Computed values

r2SCAN+rVV10 predicts that CsHoZnTe3 in Cmcm has an average atomic basin volume of cesium from Bader analysis of 38.9 Å³, an average atomic basin volume of holmium from Bader analysis of 17.1 Å³, an average atomic basin volume of zinc from Bader analysis of 16.3 Å³ and an average atomic basin volume of tellurium from Bader analysis of 46.4 Å³.